First-principles data

crystal  space group  functional  remark  top zone-centre optical mode [cm-1]
Ti3W5  No. 65  DFT (PBEsol)  without LO-TO splitting  288
CdB2PbO6  No. 148  DFT (r2SCAN)  without LO-TO splitting  1223